Calculated properties

Cd2VAsO7 [C2/m], applied [100]–[010] shear of +5.4% by LDA (remark: doubtful) → CBM effective mass 1.95 m₀
ordered Hf0.5Zr0.5O2 [Pmmn] by PBEsol → CBM effective mass 0.89 m₀